{"compound": "CH3CC* → CH2CC* + H* on Ru(10-15)", "method": "harmonic transition-state theory on RPBE//rev-vdW-DF2", "base-10 logarithm of the forward reaction rate constant in s⁻¹ at 200 °C": 7.8, "base-10 logarithm of the forward reaction rate constant in s⁻¹ at 300 °C": 8.6, "base-10 logarithm of the forward reaction rate constant in s⁻¹ at 400 °C": 9.2, "base-10 logarithm of the per-site reverse rate constant in s⁻¹ at 300 °C and unit coverages": 7.6}
{"compound": "reaction Mo(acac)* + O* → Mo(CH3C(O)CHC(CH2)O)* + OH* on Mo(111)", "system": "acac: acetylacetonate", "method": "harmonic transition-state theory on optB88-vdW//rev-vdW-DF2", "remark": "the same calculation in rev-vdW-DF2 missed its lab check on barriers", "log₁₀(k1/s⁻¹), forward step, per site with θ = 1 for each adsorbed reactant, T = 200 °C": 4.7, "log₁₀(k1/s⁻¹), forward step, per site with θ = 1 for each adsorbed reactant, T = 300 °C": 6.0, "log₁₀(k1/s⁻¹), forward step, per site with θ = 1 for each adsorbed reactant, T = 400 °C": 7.0, "base-10 logarithm of the per-site reverse rate constant in s⁻¹ at 300 °C and unit coverages": 6.2}